Within r²SCAN ΔSCF, the H interstitial in InGaZnO<sub>4</sub> (P2/m, no. 10) (Ga and Zn ordered in rows, charge +1, atom: Ga with 4 O at 1.85 to 1.88 Å, 3.6 Å from the defect) (remark: such values missed their lab check, which had only other elements) is found to have a Ga 2p core-level shift relative to the perfect crystal of 0.60 eV, an initial-state term of ΔE<sub>B</sub>(Ga 2p) (defective minus perfect crystal) of 0.61 eV and a screening contribution to the Ga 2p binding-energy shift with respect to the pristine crystal of -0.01 eV.
Within LAK ΔSCF on r²SCAN geometries, a Ga atom (neighbours O at 1.89, 1.91, 1.98 and 2.11 Å; H at 1.61 Å; nearest metal In at 2.99 Å; 1.61 Å from the defect) at an O vacancy holding one H (charge -1; as H on metal; the missing O was bonded to 1 Ga and 2 Zn; nearest metals In at 1.6 Å, In at 1.8 Å, Zn at 1.9 Å, Zn at 3.5 Å and In at 3.6 Å) in amorphous In-Ga-Zn oxide (In:Ga:Zn = 5:1:3) (remark: not checked against measurements; a learned potential made the glass; it may ionize in a larger cell; metals trap two of the electrons, and in HSE06 such forms are almost never as stable as charge +1; without the cell's charged background, about 0.2 eV higher per unit of positive charge) is found to have a Ga 2p chemical shift in binding energy, referenced to the average of all Ga sites in the defect-free film of 0.35 eV.
A Ga atom (with a share of the trapped electrons; neighbours O at 1.90, 1.90 and 1.93 Å; nearest metal Ga at 2.60 Å; 1.36 Å from the defect) at an O vacancy (charge 0; the missing O was bonded to 3 Ga; nearest metals Ga at 1.4 Å, Ga at 1.6 Å, Ga at 2.1 Å, Ga at 3.0 Å and Ga at 3.4 Å) in amorphous Ga<sub>2</sub>O<sub>3</sub> (a-Ga<sub>2</sub>O<sub>3</sub>) was studied in r²SCAN ΔSCF (remark: not checked against measurements; a learned potential made the glass), where its Ga 2p chemical shift in binding energy, referenced to the average of all Ga sites in the defect-free film equals -0.33 eV.
A Ga atom (with a share of the trapped electrons; neighbours O at 1.90, 1.90, 2.02 and 2.18 Å; nearest metal In at 2.65 Å; 1.71 Å from the defect) at an O vacancy holding one H (charge -1; as H on metal; the missing O was bonded to 1 In and 2 Ga; nearest metals In at 1.5 Å, Ga at 1.7 Å, Ga at 2.7 Å, Ga at 3.5 Å and In at 3.7 Å) in amorphous indium-gallium oxide (1:1 In:Ga) was studied in LAK ΔSCF on r²SCAN geometries (remark: not checked against measurements; a learned potential made the glass; metals trap two of the electrons, and in HSE06 such forms are almost never as stable as charge +1; without the cell's charged background, about 0.2 eV higher per unit of positive charge), where its Ga 2p chemical shift in binding energy, referenced to the average of all Ga sites in the defect-free film equals -0.36 eV.
Within PBEsol ΔSCF on r²SCAN geometries, the Cu interstitial in wurtzite GaN (P6<sub>3</sub>mc, no. 186) (charge +1, atom: Ga with 4 N at 1.90 to 2.05 Å and 1 Cu at 2.37 Å, 2.4 Å from the defect) (remark: such values missed their lab check, which had only other elements) is found to have a Ga 2p core-level shift relative to the perfect crystal of 0.64 eV.
Within PBEsol ΔSCF on HSE06 geometries, a Ga atom (bonded to 4 O at 1.81 to 1.90 Å; 2.5 Å from the defect's centre; 3.3 Å into the amorphous In3GaZn2O8 from the interface) at an O vacancy (charge +2; 2.8 Å into the amorphous In3GaZn2O8 from the interface) in a stack of a-Al<sub>2</sub>O<sub>3</sub>-coated a-In<sub>3</sub>GaZn<sub>2</sub>O<sub>8</sub> (remark: atoms' shifts narrowly missed their lab check; one small model of the interface; includes a wider rearrangement of the stack; atoms move off their sites) is found to have a ΔE<sub>B</sub>(Ga 2p) relative to the same atom in the defect-free system of -0.09 eV, a Ga 2p core-level shift in the initial-state approximation, with respect to the same atom in the absence of the defect of 0.08 eV and a Ga 2p ΔBE, final-state part (with defect minus without, same atom) of -0.17 eV.
Within PBEsol ΔSCF on r²SCAN geometries, a pair made of O on the N site and Ga on the Al site in w-AlN (charge +1, atom: Ga with 3 N at 1.90 to 1.91 Å and 1 O at 2.09 Å, part of the defect) (remark: such values missed their lab check, which had only other elements) is found to have a Ga 2p binding energy minus that of gallium substituting for aluminum in charge state 0 of 1.11 eV.
A Ga atom (bonded to 4 N at 1.92 to 1.99 Å; 1.3 Å into the GaN from the interface at the N face (000-1) of GaN) in a stack of SiO2 on the polar faces of GaN was studied in HSE06 ΔSCF (remark: atoms' shifts narrowly missed their lab check; one small model of the interface), where its Ga 2p core-electron binding energy shift (ΔCEBE), with the GaN interior average set to zero equals 0.21 eV.
A Ga atom (neighbours O at 1.81, 1.86, 1.90, 1.91 and 2.10 Å; nearest metal Ga at 2.90 Å) in amorphous gallium-zinc oxide (5:1 Ga:Zn) (no defects, quench #2) was studied in r²SCAN ΔSCF (remark: not checked against measurements; a learned potential made the glass), where its Ga 2p chemical shift in binding energy, referenced to the average of all Ga sites in the defect-free film equals -0.03 eV.
Within HSE06 ΔSCF on r²SCAN geometries, a Ga atom (neighbours O at 1.80, 1.82, 1.83 and 1.84 Å; nearest metal Ga at 3.04 Å) in a-InGaZnO (In:Ga:Zn = 1:3:2) (no defects, quench #1) (remark: not checked against measurements; a learned potential made the glass) is found to have a Ga 2p chemical shift in binding energy, referenced to the average of all Ga sites in the defect-free film of -0.19 eV.
Within r²SCAN ΔSCF, a random atom in amorphous Ga-Zn oxide (Ga:Zn = 1:2) (defect-free) (remark: not checked against measurements; a learned potential made the glass) is found to have an average Ga 2p binding energy shift of 4 sites with respect to the Ga average in the defect-free film of -0.23 eV, a Ga 2p chemical shift with respect to the average Ga 2p binding energy in the defect-free film, lowest of 4 sites of -0.61 eV, a highest Ga 2p core-level shift among 4 sites, relative to the mean Ga 2p binding energy of the defect-free film of 0.12 eV, a 1-standard-deviation spread of the Ga 2p XPS chemical shift over 4 sites of 0.33 eV, an average O 1s binding energy shift of 16 sites with respect to the O average in the defect-free film of 0.05 eV and an O 1s chemical shift with respect to the average O 1s binding energy in the defect-free film, lowest of 16 sites of -0.76 eV.
Within LAK ΔSCF on r²SCAN geometries, a Ga atom (neighbours O at 1.81 and 1.89 Å; H at 1.58 and 1.62 Å; nearest metal Ga at 3.03 Å; 1.58 Å from the defect) at an O vacancy holding two H (charge 0; as two H on metals; the missing O was bonded to 2 In, 1 Ga and 1 Zn; nearest metals In at 1.8 Å, Ga at 2.1 Å, Zn at 2.4 Å, In at 2.4 Å and In at 3.4 Å) in a-InGaZnO (In:Ga:Zn = 2:3:1) (remark: not checked against measurements; a learned potential made the glass) is found to have a Ga 2p chemical shift in binding energy, referenced to the average of all Ga sites in the defect-free film of -0.11 eV.
Within PBEsol ΔSCF on HSE06 geometries, a Ga atom (bonded to 3 N at 1.98 to 2.11 Å and 1 Ga at 2.68 Å; 1.8 Å from the defect's centre; 5.9 Å into the Al0.25Ga0.75N from the interface at the Ga face (0001) of Al0.25Ga0.75N) at an N vacancy (charge -1; 6.1 Å into the Al0.25Ga0.75N from the interface at the N face (000-1) of Al0.25Ga0.75N) in a stack of Al2O3 on Al0.25Ga0.75N(0001) (remark: atoms' shifts narrowly missed their lab check; one small model of the interface; the glass has partly ordered) is found to have a Ga 2p XPS chemical shift relative to the average binding energy inside defect-free Al<sub>0.25</sub>Ga<sub>0.75</sub>N of -0.80 eV, a Ga 2p initial-state shift with respect to the average binding energy in the interior of the Al<sub>0.25</sub>Ga<sub>0.75</sub>N without the defect of -0.27 eV and a screening contribution to the Ga 2p core-level shift, referenced to the average inside the Al<sub>0.25</sub>Ga<sub>0.75</sub>N without the defect of -0.53 eV.
A pair made of the F interstitial and substitutional Ga in diamond cubic Si (Fd-3m, no. 227) (charge 0, atom: Ga with 1 F at 1.99 Å and 3 Si at 2.35 to 2.36 Å, part of the defect) was studied in HSE06 ΔSCF on r²SCAN geometries (remark: such values missed their lab check, which had only other elements; one k-point can split like atoms by about 0.3 eV), where its Ga 2p binding energy minus that of gallium substituting for silicon in charge state -1 equals 1.06 eV.
Within HSE06 ΔSCF on r²SCAN geometries, a Ga atom (neighbours O at 1.81, 1.82, 1.87 and 1.87 Å; nearest metal In at 3.00 Å) in a-InGaZnO (In:Ga:Zn = 3:1:1) (no defects, quench #3) (remark: not checked against measurements; a learned potential made the glass) is found to have a Ga 2p chemical shift in binding energy, referenced to the average of all Ga sites in the defect-free film of -0.07 eV.
A random atom in amorphous In-Ga-Zn oxide (In:Ga:Zn = 1:1:2) (defect-free) was studied in HSE06 ΔSCF on r²SCAN geometries (remark: not checked against measurements; a learned potential made the glass), where its average Ga 2p binding energy shift of 12 sites with respect to the Ga average in the defect-free film equals -0.01 eV, its Ga 2p chemical shift with respect to the average Ga 2p binding energy in the defect-free film, lowest of 12 sites equals -0.43 eV, its highest Ga 2p core-level shift among 12 sites, relative to the mean Ga 2p binding energy of the defect-free film equals 0.42 eV, its 1-standard-deviation spread of the Ga 2p XPS chemical shift over 12 sites equals 0.25 eV, its mean Ga 2p binding energy of the 8 sites bound to 4 O minus that of all Ga atoms in the defect-free film equals -0.04 eV and its mean Ga 2p binding energy of the 4 sites bound to 5 O minus that of all Ga atoms in the defect-free film equals 0.05 eV.
Within r²SCAN ΔSCF, a Ga atom (neighbours O at 1.81, 1.86, 1.89, 2.06 and 2.13 Å; nearest metal Ga at 2.78 Å; 2.4 Å from the defect) at interstitial H (charge +1; as a hydroxyl; nearest metals Ga at 2.4 Å, Ga at 2.4 Å, Ga at 2.9 Å, Ga at 3.1 Å and Ga at 3.7 Å) in amorphous Ga-Zn oxide (Ga:Zn = 1:1) (remark: not checked against measurements; a learned potential made the glass; without the cell's charged background, about 0.2 eV higher per unit of positive charge) is found to have a Ga 2p chemical shift in binding energy, referenced to the average of all Ga sites in the defect-free film of 0.13 eV.
A Ga atom (with a share of the trapped electrons; neighbours O at 1.84, 1.86 and 1.92 Å; nearest metal In at 2.59 Å; 2.91 Å from the defect) at an O vacancy holding one H (charge -1; as H on metal; the missing O was bonded to 3 Ga; nearest metals Ga at 1.8 Å, Ga at 2.0 Å, Ga at 2.3 Å, In at 2.8 Å and Ga at 2.9 Å) in a-InGaZnO (In:Ga:Zn = 1:4:1) was studied in LAK ΔSCF on r²SCAN geometries (remark: not checked against measurements; a learned potential made the glass; metals trap two of the electrons, and in HSE06 such forms are almost never as stable as charge +1; includes a lasting rearrangement of the glass; without the cell's charged background, about 0.2 eV higher per unit of positive charge), where its Ga 2p chemical shift in binding energy, referenced to the average of all Ga sites in the defect-free film equals -0.42 eV.
Within r²SCAN ΔSCF, a Ga atom (neighbours O at 1.83, 1.88 and 1.89 Å; H at 1.71 Å; nearest metal Zn at 2.63 Å; 1.71 Å from the defect) at an O vacancy holding two H (charge +2; as one H on metal and a hydroxyl; the missing O was bonded to 1 In, 1 Ga and 1 Zn; nearest metals Ga at 1.8 Å, Zn at 2.1 Å, In at 2.1 Å, Ga at 3.0 Å and Zn at 3.6 Å) in amorphous In-Ga-Zn oxide (In:Ga:Zn = 2:1:1) (remark: not checked against measurements; a learned potential made the glass; includes a lasting rearrangement of the glass; without the cell's charged background, about 0.2 eV higher per unit of positive charge) is found to have a Ga 2p chemical shift in binding energy, referenced to the average of all Ga sites in the defect-free film of 0.42 eV.
Within PBEsol ΔSCF on HSE06 geometries, a Ga atom (bonded to 3 O at 1.78 to 1.81 Å and 1 F at 1.95 Å; bonded to the added F; 0.5 Å into the β-Ga2O3 from the interface) at an O vacancy with added F (charge +1; 1.1 Å into the β-Ga2O3 from the interface) in a stack of amorphous Al<sub>2</sub>O<sub>3</sub> on the (-201) surface of β-Ga<sub>2</sub>O<sub>3</sub> (remark: atoms' shifts narrowly missed their lab check; one small model of the interface; the glass has partly ordered) is found to have a core-level Ga 2p binding-energy shift (relative to the mean line inside the β-Ga2O3 without the defect) of 0.86 eV, an initial-state part of the Ga 2p shift (relative to the mean line inside the β-Ga2O3 without the defect) of 0.88 eV and a final-state (screening) part of the Ga 2p shift (relative to the mean line inside the β-Ga2O3 without the defect) of -0.02 eV.
A Ga atom (with a share of the trapped electrons; neighbours O at 1.84, 1.91 and 1.95 Å; nearest metal In at 2.92 Å; 2.02 Å from the defect) at an O vacancy (charge 0; the missing O was bonded to 1 In and 2 Ga; nearest metals Ga at 2.0 Å, In at 2.1 Å, Ga at 2.3 Å, In at 2.4 Å and In at 3.2 Å) in amorphous indium-gallium oxide (2:1 In:Ga) was studied in r²SCAN ΔSCF (remark: not checked against measurements; a learned potential made the glass), where its Ga 2p chemical shift in binding energy, referenced to the average of all Ga sites in the defect-free film equals -0.28 eV.
A Ga atom (bonded to 4 N at 1.95 to 1.97 Å; 1.0 Å into the Al0.5Ga0.5N from the interface at the N face (000-1) of GaN) in a stack of pseudomorphic Al0.5Ga0.5N on GaN(0001) was studied in PBEsol ΔSCF on HSE06 geometries (remark: atoms' shifts narrowly missed their lab check; one small model of the interface; the alloy is an ordered stand-in; includes this model's interface dipole), where its Ga 2p core-electron binding energy shift (ΔCEBE), with the GaN interior average set to zero equals 0.06 eV, its initial-state component of the gallium 2p chemical shift from the mean peak position inside the GaN equals 0.01 eV and its final-state contribution to the Ga 2p core-level shift relative to the mean line inside the GaN equals 0.05 eV.
Within HSE06 ΔSCF on r²SCAN geometries, a Ga atom (with a share of the trapped electrons; neighbours O at 1.84, 1.86 and 1.89 Å; nearest metal In at 2.67 Å; 4.7 Å from the defect) at interstitial H (charge -1; as a hydroxyl; nearest metals Ga at 2.4 Å, In at 2.5 Å, Ga at 3.0 Å, In at 3.3 Å and Ga at 3.3 Å) in amorphous In-Ga-Zn oxide (In:Ga:Zn = 1:2:1) (remark: not checked against measurements; a learned potential made the glass; metals trap two of the electrons, and in HSE06 such forms are almost never as stable as charge +1; includes a lasting rearrangement of the glass; without the cell's charged background, about 0.2 eV higher per unit of positive charge) is found to have a Ga 2p chemical shift in binding energy, referenced to the average of all Ga sites in the defect-free film of -0.17 eV.
Within r²SCAN ΔSCF on HSE06 geometries, a Ga atom (bonded to 4 O at 1.83 to 1.87 Å; 5.4 Å into the β-Ga2O3 from the interface) in a stack of amorphous SiO2 on β-Ga2O3(010) (remark: atoms' shifts narrowly missed their lab check; one small model of the interface) is found to have a ΔE<sub>B</sub>(Ga 2p) relative to the average inside β-Ga<sub>2</sub>O<sub>3</sub> of -0.07 eV.